crystal; space group; case; theory; remark; result
CrP2; P6/mmm; -; SCAN; not the ground state; "average DOS within approximately ±0.2 eV of the Fermi level 0.546 states/eV per atom; Fermi-surface average of vF 6.174 10⁵ m/s; spin polarisation near the Fermi level 10.23 %; largest local spin magnetic moment μ_spin 2.737 Bohr magnetons"
TaNbRu2; P4/mmm; +1.6% biaxial strain in the (001) plane; rev-vdW-DF2; -; "average DOS within approximately ±0.2 eV of the Fermi level 0.914 states/eV per atom; Fermi-surface average of vF 3.643 10⁵ m/s"